r2SCAN on HSE06 geometries run on alpha-Al2O3 in R-3c, Hf on Al's site next to a vacancy of Al, charge -3, spin 1/2, about C1 symmetry, nucleus: Al with 6 O at 1.81 to 2.03 Å, 3.57 Å from the atom with the most spin (remark: the sign means little, as η is near 1) finished: ²⁷Al CQ = -4.62 MHz